## amorphous HfO₂ surface with an F coverage of 6.7 nm⁻², reaction HfCl2* + F* + HCl(g) → HfCl3* + HF(g) at a top Hf atom (originally bonded to 5 F and 1 O), surface unit cell of 1.19 nm²
ωB97M-V//r2SCAN+rVV10 results
remark: not checked against measurements; a state may be metastable; one patch of a glass that a learned potential made; the surface is metastable, as it has a lower form
reaction energy for uptake of the ligand: 0.26 eV

## Y₅Pd₂In₄ (Pbam, orthorhombic), at the r2SCAN equilibrium geometry, lattice constants ordered c < a < b
hybrid DFT (HSE06) results
⟨vF⟩: 4.61 ×10⁵ m/s

## Si(100)-(2×1):OH,H (one pair per dimer, OH confined to one side of the dimer row), reaction O-H* + MoO2Cl2 → O-MoO2Cl* + HCl at a full inhibitor layer of (dimethylamino)trimethylsilane (bound by SiMe3(NMe2) + H* → SiC3H9* + C2H7N; 3.4 per nm²), less one molecule per cell,, 1.18 nm² surface unit cell
rev-vdW-DF2//r2SCAN+rVV10 results
remark: not checked against measurements
overall reaction energy, separated reactants to separated products: -0.31 eV

## a-SiO₂ slab with 4.1 surface OH per nm², RuO4 adsorbed on a full inhibitor layer of trimethoxy(propyl)silane (bound by Si(nPr)(OMe)3 + H* → SiC5H13O2* + CH4O; 2.8 per nm²), less one molecule per cell,, 1.45 nm² supercell, gas pressure 10 Pa
transition-state theory on optB88-vdW//r2SCAN+rVV10 results
remark: not checked against measurements; one patch of a glass that a learned potential made; the slab has a lower form; with estimated vibrations
log10 θeq of the intact molecule at 250 °C, neglecting reactions: -4.8

## inward migration of hydrogen at the Ni/Si-terminated (010) surface of NiSi, axes b < a < c, 1.7 H atoms/nm², from its most stable site up to 2.15 Å deep to that 2.15 to 4.3 Å deep, no tunneling
rev-vdW-DF2 + harmonic transition-state theory results
remark: not checked against measurements
base-10 logarithm of the rate constant in s⁻¹ at 200 °C: 10.0
base-10 logarithm of the rate constant in s⁻¹ at 300 °C: 10.6
base-10 logarithm of the rate constant in s⁻¹ at 400 °C: 11.1

## clean Ru(0001) surface, tricarbonyl(1,3-cyclohexadiene)ruthenium adsorbed on a full inhibitor layer of bis(dimethylamino)dimethylsilane (bound by SiMe2(NMe2)2 → SiC6H17N2* + ½ H2; 1.9 per nm²), less one molecule per cell,, 1.57 nm² supercell, gas pressure 10 Pa
transition-state theory on r2SCAN+rVV10 results
remark: not checked against measurements; with estimated vibrations
log10 θeq of the intact molecule at 250 °C, neglecting reactions: 0.0

## SrCa2In2Ge (Cmcm), r2SCAN structure, axes a < b < c
LAK + Boltzmann transport with a constant mean free path results
remark: the same calculation in r2SCAN missed its lab check; so anisotropic that a polycrystal's value can lie far from the mean
apparent Hall density at T = 295 K based on the magnitude of the average RH: 0.420 ×10²² cm⁻³
Hall mobility per nanometre of carrier mean free path (T = 295 K): 4.38 cm² V⁻¹ s⁻¹

## amorphous In-Ga-Zn oxide (In:Ga:Zn = 2:1:2), In atom (bonded to 6 O; 2.35 Å from the defect) at an O vacancy (charge +2; the missing O was bonded to 2 In and 1 Zn; nearest metals In at 2.3 Å, In at 2.4 Å, Zn at 2.8 Å, In at 2.8 Å and In at 3.1 Å)
LAK on r2SCAN geometries results
remark: such values missed their lab check, which had only other elements; a learned potential made the glass; the sign means little, as η is near 1
quadrupole coupling constant C_Q of ¹¹⁵In: -210 MHz